Calculated properties

- InGaZnO4 (amorphous, low density, 5.24 g/cm³), O atom (bonded to 2 Ga and 1 Zn; 3.89 Å from the defect) at interstitial H (charge +1; as a hydroxyl; nearest metals In at 2.8 Å, Zn at 2.9 Å, In at 3.0 Å, Zn at 3.0 Å and In at 3.1 Å): LAK on r2SCAN geometries (remark: such values missed their lab check; a learned potential made the glass; includes a lasting rearrangement of the glass) C_Q(¹⁷O) -5.60 MHz